Q: What does scalar-relativistic PBE0 give for an isolated pair of neutral He and Xe atoms (lowest electronic state found, relative to the separate atoms) (remark: the same calculation in r2SCAN missed its lab check on noble gases' repulsion below 80 eV)?
A: The two-body interaction energy at 0.8 Å separation is 69.85 eV, the two-body interaction energy at 0.9 Å separation is 46.97 eV, the two-body interaction energy at 1 Å separation is 32.93 eV, the two-body interaction energy at 1.1 Å separation is 23.93 eV, the two-body interaction energy at 1.2 Å separation is 17.76 eV and the two-body interaction energy at 1.3 Å separation is 13.30 eV.

Q: What does scalar-relativistic LDA give for an isolated pair of neutral Li atoms (lowest electronic state found, relative to the separate atoms) (remark: not checked against measurements)?
A: The two-body interaction energy at 0.6 Å separation is 28.51 eV, the two-body interaction energy at 0.7 Å separation is 17.87 eV, the two-body interaction energy at 0.8 Å separation is 11.76 eV, the two-body interaction energy at 0.9 Å separation is 8.188 eV, the two-body interaction energy at 1 Å separation is 6.030 eV and the two-body interaction energy at 1.1 Å separation is 4.655 eV.

Q: What does scalar-relativistic CCSD(T) give for an isolated pair of neutral Li and Ca atoms (lowest electronic state found, relative to the separate atoms) (remark: not checked against measurements)?
A: The two-body interaction energy at 0.07 Å separation is 7773.5 eV, the two-body interaction energy at 0.1 Å separation is 4625.3 eV, the two-body interaction energy at 0.125 Å separation is 3269.4 eV, the two-body interaction energy at 0.15 Å separation is 2435.4 eV, the two-body interaction energy at 0.2 Å separation is 1495.5 eV and the two-body interaction energy at 0.25 Å separation is 986.5 eV.

Task: estimate the scalar-relativistic MP2 result for an isolated pair of neutral He and Rh atoms (lowest electronic state found, relative to the separate atoms) (remark: not checked against measurements; less sure, as one determinant describes the pair poorly).
Answer: two-body interaction energy at 1.3 Å separation 2.530 eV